First-principles data

ScB3O6 (C2) by HSE06 hybrid DFT => calculated lowest direct bandgap 6.51 eV
rock-salt PbSe (Fm-3m) by HSE06 hybrid DFT => calculated lowest direct bandgap 0.73 eV [lab value: smallest direct gap 0.29 eV (rocksalt, 300 K)]
SrCd2As2 (P-3m1) by HSE06 hybrid DFT => calculated lowest direct bandgap 0.93 eV
TlAg2GaSe4 (I-4) by HSE06+D3 => calculated lowest direct bandgap 0.75 eV, calculated E_gap with SO coupling 0.68 eV, mass per unit volume 6.46 g/cm3, E_compound − E_competing phases 20 meV/atom
Sr3Ta2O8 (R-3m) by HSE06 hybrid DFT => calculated lowest direct bandgap 5.74 eV, mass per unit volume 6.05 g/cm3, E_compound − E_competing phases 86 meV/atom
CaCd2Sb2 (P-3m1) by HSE06 hybrid DFT => calculated lowest direct bandgap 0.87 eV
BaO3 (Aea2) by HSE06 hybrid DFT => calculated lowest direct bandgap 4.49 eV
Ba2ScCl7 (P2_1) by HSE06 hybrid DFT => calculated lowest direct bandgap 5.06 eV
Na2MnO3 (C2/m) by r2SCAN+U => calculated lowest direct bandgap 2.65 eV
Li2TiN2 (P-3m1) by HSE06 hybrid DFT => calculated lowest direct bandgap 2.60 eV
CsY2CuS4 (Cmcm) by HSE06 hybrid DFT => calculated lowest direct bandgap 2.04 eV
Cu4ZrSe4 (P2/m) by HSE06 hybrid DFT => calculated lowest direct bandgap 0.59 eV, calculated E_gap with SO coupling 0.34 eV